DFT results

CuFeY<sub>2</sub>C (P4/mmm) by DFT-r2SCAN -> V/N 18.0 Å³ per atom
Zn<sub>2</sub>Ni<sub>3</sub>Ta (P4/mmm) by DFT-r2SCAN -> V/N 12.4 Å³ per atom
C8H4Br3N (P21/c) by r²SCAN+rVV10 -> V/N 13.9 Å³ per atom
InPd<sub>4</sub>Mg<sub>3</sub> (I4/mmm) by DFT-r2SCAN -> V/N 16.2 Å³ per atom
IrAg<sub>2</sub>SrBr<sub>8</sub> (P2/m) by r²SCAN+rVV10 -> V/N 28.0 Å³ per atom
PtBa<sub>2</sub>As<sub>2</sub> (C2/m) by r²SCAN+rVV10 -> V/N 28.5 Å³ per atom
LaIr2Al10 (Cmcm) by DFT-r2SCAN -> V/N 16.5 Å³ per atom
monoclinic TlFeCr2O8 (C2/m) by r²SCAN+U -> V/N 15.6 Å³ per atom